{"compound": "B-doped tetragonal (P42/nmc) ZrO2 with B on 6.25% of cation sites and compensating vacancies on 1.56% of O sites", "system": "fully relaxed Zr30B2O63 supercell, one special quasi-random structure", "method": "r2SCAN+rVV10", "remark": "not checked against measurements; the tetragonal cell is distorted, and is tetragonal only on average", "shortest cell edge in the pseudocubic setting [Å]": 5.092, "pseudocubic lattice parameter b_pc, with a_pc ≤ b_pc ≤ c_pc [Å]": 5.094, "max(a_pc, b_pc, c_pc) [Å]": 5.177}
{"compound": "bare Cu(100) surface", "system": "ordered monolayer of the alkyne C6H10 (R-C≡CH → RCC* + ½ H2, R = butyl), 5.26 molecules per square nanometre, with 2 in the computational cell", "method": "optB88-vdW on rev-vdW-DF2 geometries", "remark": "this kind of calculation missed its lab check; such changes were mostly too negative; noisy by about 0.05 eV", "work function shift relative to the uncoated surface [eV]": -1.92}
{"compound": "gaseous MoCp2F2⁻", "system": "quartet, rearranged, anion of: bis(cyclopentadienyl)difluoromolybdenum", "method": "ωB97M-V//ωB97X-D3(BJ)", "doublet–quartet electronic energy gap (E_D − E_Q) [eV]": 0.28}
{"compound": "carbon-bridged OSG (SiCOH) with bridging CH2:O = 1:3 (model Si32C16O48H32)", "system": "reaction Si-C + H2O → Si-OH + H-C of one molecule with one Si-C bond, at a typical Si–C linkage of 1.86 Å, target Si bonded to 2 O and 2 C, leaving C to 2 H and 2 Si, with Si–C–X angles of 108°, 110° and 118°", "method": "r2SCAN+rVV10", "remark": "this method missed its lab check on reaction energies; the glass is a bond-switching model", "energy of the product minus that of the free molecule plus the empty glass [eV]": -0.36}
{"compound": "gaseous CHF2CN⁺", "system": "doublet, cation of: difluoroacetonitrile", "method": "ωB97X-D3(BJ)", "Hirshfeld charge on each F atom [e]": 0.06, "Hirshfeld group charge of CH [e]": 0.50, "Hirshfeld charge on the C atom not bonded to H [e]": 0.25, "Hirshfeld charge on N [e]": 0.13, "spin population (Hirshfeld) of each fluorine atom": 0.07, "Hirshfeld spin population of the CH fragment": 0.27}
{"compound": "aqueous Si-N bond scission in SiF3-N(SiH3)2 (a cluster representing silicon nitride) by H3PO4 in the presence of H3O⁺", "system": "reactants plus 3 explicit H2O, preformed etchant complex conc. 1 M, associative mechanism", "method": "ωB97M-V/SMD//B3LYP-D4", "remark": "this method missed its lab check; the change with temperature is unreliable; ωB97M-V's Si-N barriers are far below those from measured etch rates", "effective activation Gibbs energy at 80 °C (maximum rise above the lowest preceding minimum, reactants included) [kJ/mol]": 46.8, "log10 k (Eyring, per bond, k in s⁻¹, 80 °C, 1 M preassociated etchant)": 5.9, "effective activation Gibbs energy at 160 °C (maximum rise above the lowest preceding minimum, reactants included) [kJ/mol]": 63.2, "log10 k (Eyring, per bond, k in s⁻¹, 160 °C, 1 M preassociated etchant)": 5.3}
{"compound": "gas-phase reaction Zn(MeCp)2 → Zn(MeCp) + MeCp", "method": "ωB97M-V//PBE0-D3(BJ)", "remark": "not checked against measurements", "bond dissociation enthalpy (BDE) at 298 K [kJ/mol]": 240.7, "G(products) − G(reactants) at 298 K and 1 bar [kJ/mol]": 186, "G(products) − G(reactants) at 500 K and 1 bar [kJ/mol]": 144, "G(products) − G(reactants) at 700 K and 1 bar [kJ/mol]": 103}
{"compound": "amorphous InGaZnO4 quenched at 3 K/ps", "system": "Ga atom (bonded to 4 O; 3.71 Å from the defect) at interstitial H (charge -1; as H on metal; nearest metals Ga at 1.7 Å, Zn at 1.8 Å, Ga at 2.5 Å, In at 2.9 Å and In at 3.2 Å)", "method": "DFT-r2SCAN", "remark": "not checked against measurements; a learned potential made the glass; usually not the lowest form at this charge; without the cell's charged background, about 0.2 eV higher per unit of positive charge; with the core hole its sign may differ", "Ga 1s binding energy shift without final-state effects, relative to the Ga average in the defect-free film [eV]": -0.40, "initial-state Ga 1s core-level shift (CLS) from the same atom's binding energy in the pristine structure [eV]": -0.11}